We ran HSE06 on GeIn4S3 [I4/mmm, no. 139] (+2% [100] uniaxial strain, lateral dimensions fixed) and found that its DOS near EF (about ±0.2 eV) is 0.227 states/eV per atom, its strain energy is 2.883 meV atom⁻¹ and its uniaxial stress (+ tensile, − compressive) is 1.961 GPa.